We ran DFT (LDA) on Fe2AlGaGe2 in #99 (remark: doubtful: it includes the strain energy of another functional's geometry) and found that its formation energy referenced to the P4/nmm phases of FeAlGe and FeGaGe is -0.150 meV atom⁻¹.